PBEsol + Boltzmann transport with a constant relaxation time gives tetragonal NiNb4Si [P4/mcc] (geometry optimized at the r²SCAN level) (remark: the same calculation in r2SCAN missed its lab check on Hall coefficients for a constant mean free path; so anisotropic that a polycrystal's value can lie far from the mean) an initial slope dρ_H/dB of the ordinary Hall resistivity for B ∥ a at 295 K (negative if electron-like) of 1.61 ×10⁻¹⁰ m³/C, a low-field ordinary Hall coefficient R_H at 295 K for B ∥ c of 3.74 ×10⁻¹⁰ m³/C and an ordinary ⟨R_H⟩ (295 K, B → 0, orientation average) of 2.32 ×10⁻¹⁰ m³/C. r2SCAN+rVV10 predicts that the etch step (*O)2Si(OH)2 + HCl(g) → (*O)SiCl(OH)2 + *OH (HCl breaking the Si-O back bond) on hydroxylated α-quartz SiO2(0001) surface with a geminal silanol density of 9.7 OH/nm² (surface area of 1.44 nm² per cell) has a zero-point vibrational energy correction to the barrier from the adsorbed state of 0.08 eV, a ΔZPE of the transition state relative to the separated reactants of 0.13 eV, a ZPE correction to E_ads before reaction of 0.05 eV and a ZPE correction to the reaction energy (separated reactants → product) of 0.12 eV. r²SCAN gives O on N's site in wurtzite AlN [P63mc] (in its lowest form at each charge) (remark: not checked against measurements) a lowest principal value of the force dipole tensor at defect charge q = +1, Fermi level at the top of the valence band (positive when it dilates the crystal) of -4.1 eV, a middle eigenvalue of the elastic dipole tensor, charge state +1, E_F at the valence band maximum (positive for lattice expansion) of -4.1 eV and a largest principal value of the elastic dipole tensor in charge state +1 with the Fermi level at the VBM (positive for lattice expansion) of 4.6 eV. rev-vdW-DF2 gives the decomposition of surface-bound COH to surface-bound CO and hydrogen adatom on Co(0001) a r(O···H) of the scissile bond in the transition structure of 1.31 Å, a magnitude of the TS imaginary frequency with the slab atoms held fixed of 1530 cm^-1, a net Bader charge on the adsorbate in the activated complex of -0.50 e and a ΔE_ZPE‡ for the forward reaction of -0.18 eV. harmonic transition-state theory on r2SCAN+rVV10//rev-vdW-DF2 predicts that the reaction NH2* + O* → NH* + OH* on Al/Sc-terminated Al3Sc(111) (remark: the same calculation in rev-vdW-DF2 missed its lab check on barriers) has a log10 of the forward rate coefficient in s⁻¹ per surface site at 200 °C, for unit coverages of the reactants of 3.3, a log10 of the forward rate coefficient in s⁻¹ per surface site at 300 °C, for unit coverages of the reactants of 5.0, a log10 of the forward rate coefficient in s⁻¹ per surface site at 400 °C, for unit coverages of the reactants of 6.2 and a log10 of the reverse rate constant in s⁻¹ at 300 °C, per site at unit coverages of 9.1. HSE gives the silicon interstitial in rhombohedral AlF3 (using elemental reference phases for the atomic chemical potentials) (remark: a lower state may be missing; not checked against measurements) a formation energy ΔE_f with the Fermi level at the center of the bandgap of 4.93 eV, an energetically most favorable charge state, Fermi level halfway between VBM and CBM of 2 e, a formation energy in the +2 charge state with the Fermi level at the valence band maximum of -5.60 eV, a formation energy in the 0 charge state with the Fermi level at the valence band maximum of 7.05 eV, a formation energy in the -1 charge state with the Fermi level at the valence band maximum of 15.73 eV and a formation energy in the -2 charge state with the Fermi level at the valence band maximum of 25.21 eV. r2SCAN on r2SCAN+rVV10 geometries predicts that intact adsorbed MoO2Cl2 on F-terminated Si(100)-(2×1) (one F per dimer atom) (surface coverage 0.85 nm⁻²) (remark: a bond of the surface opens) has an adsorbate-induced vacuum level shift relative to the adsorbate-free surface of -0.19 eV. optB88-vdW//rev-vdW-DF2 gives the net deposition reaction TaF5 (g) + 13⁄2 SiH3Cl (g) -> TaSi2 (s) + 5⁄4 SiF4 (g) + 13⁄4 SiH2Cl2 (g) + 13⁄2 H2 (g) (remark: this method missed its lab check, putting depositions too far uphill) an electronic contribution to the reaction energy of -2.59 eV, a reaction free energy ΔG(T = 200 °C, p_i = 1 bar for each gas) of -4.12 eV, a reaction free energy ΔG(T = 300 °C, p_i = 1 bar for each gas) of -4.40 eV and a reaction free energy ΔG(T = 400 °C, p_i = 1 bar for each gas) of -4.69 eV. harmonic transition-state theory on r2SCAN+rVV10//rev-vdW-DF2 gives the TiF* → Ti* + F* step on the mixed N–Ti-terminated TiN(100) slab (remark: the same calculation in rev-vdW-DF2 missed its lab check on barriers) a base-10 logarithm of the forward reaction rate constant in s⁻¹ at 200 °C of -0.8, a base-10 logarithm of the forward reaction rate constant in s⁻¹ at 300 °C of 1.5, a base-10 logarithm of the forward reaction rate constant in s⁻¹ at 400 °C of 3.1 and a log10 of the reverse rate constant in s⁻¹ at 300 °C, per site at unit coverages of 11.6. B2GP-PLYP-D3(BJ)//ωB97X-D3(BJ) gives gaseous NiF(dmamp) (name: (1-dimethylamino-2-methyl-2-propoxo)fluoronickel) (remark: not checked against measurements; an electronic state is unsure) a vertical IE of 9.25 eV. ωB97M-V//ωB97X-D3(BJ) gives gaseous RhBr(CO)2 (name: bromodicarbonylrhodium) a spin degeneracy of the electronic ground state of 1. r²SCAN predicts that a pair made of aluminum at the hafnium position and the hydrogen interstitial in m-HfO2 (spin magnetic moments of 1 and 0 μB in charge states -1 and -2, respectively, metastable in charge state -1) (remark: one charge is never the lowest (negative U); it has rearranged away from the named sites) has a generalised configuration coordinate offset ΔQ between the -1 and -2 charge states of 3.67 amu^½ Å and a largest atomic displacement between the -1 and -2 charge states of 0.65 Å. PBEsol on r2SCAN geometries predicts that Rh substituting for Ru in amorphous Ru50Ta50 (site average) (remark: not checked against measurements; a learned potential made the glass; only 2 sites gave a value; sites were chosen for an easy hop of the host's atom) has a defect-pair binding energy with a neighbouring V_Ru (positive: attractive, negative: repulsive) of 0.10 eV and a vacancy-mediated migration barrier into an adjacent Ru vacancy of 0.70 eV. r²SCAN predicts that an O atom (bonded to 2 Ga and 2 Zn; 3.49 Å from the defect) at interstitial H (charge +1; as a hydroxyl; nearest metals Zn at 2.3 Å, Ga at 2.4 Å, Ga at 2.8 Å, Zn at 3.0 Å and Zn at 3.1 Å) in amorphous Ga-Zn oxide (Ga:Zn = 1:2) (remark: such values missed their lab check; a learned potential made the glass; includes a lasting rearrangement of the glass) has a ¹⁷O quadrupole coupling C_Q (eQV_zz/h) of 3.86 MHz and an electric-field-gradient (EFG) asymmetry η of 0.71. B2GP-PLYP-D3(BJ)//ωB97X-D3(BJ) predicts that gaseous InMeBr2 (name: dibromo(methyl)indium) (remark: not checked against measurements) has a vertical IE of 10.17 eV, an adiabatic ionization potential of 9.49 eV, an electron affinity at the fixed neutral geometry of 0.34 eV, an adiabatic electron affinity E_ea of 1.64 eV and a vertical detachment energy of the anion of 2.59 eV. PW6B95-D3(BJ)//ωB97X-D3(BJ) gives gas-phase silyl group transfer between AlH(CH3)2 and SiHCl3 producing Al(SiCl3)(CH3)2 and H2 (remark: not checked against measurements) a 298 K reaction enthalpy of -7.8 kJ/mol.